According to hybrid DFT (HSE06), C<sub>2</sub>Sc<sub>2</sub>V (#15) (remark: doubtful: it includes the strain energy of another functional's geometry) has a formation energy of -0.68 eV per atom.

At the SCAN+rVV10 level, ordered LiBa<sub>0.5</sub>Ca<sub>0.5</sub>P (#164) (remark: doubtful: it includes the strain energy of another functional's geometry) shows a formation energy of -1.15 eV per atom.

According to DFT (PBEsol), As<sub>3</sub>BiPd<sub>4</sub> (#44) has a formation energy of -0.35 eV per atom.

According to hybrid DFT (HSE06), Cs<sub>2</sub>MgSnTe<sub>4</sub> (#121) has a formation energy of -0.89 eV per atom.

At the hybrid DFT (HSE06) level, Al<sub>8</sub>CoCu<sub>4</sub>Rh<sub>3</sub> (#44) (remark: doubtful: it includes the strain energy of another functional's geometry) shows a formation energy of -0.72 eV per atom.

At the PET-OMAD-S (machine-learned potential) level, Au<sub>4</sub>Ca<sub>2</sub>MgSr (#166) shows a formation energy of -0.66 eV per atom.

At the SevenNet-l3i5 (machine-learned potential) level, Al<sub>3</sub>FeTi<sub>2</sub> (#194) shows a formation energy of -0.42 eV per atom.

According to DFT (r2SCAN), BeTe<sub>5</sub>Zn<sub>4</sub> (#82) has a formation energy of -0.54 eV per atom.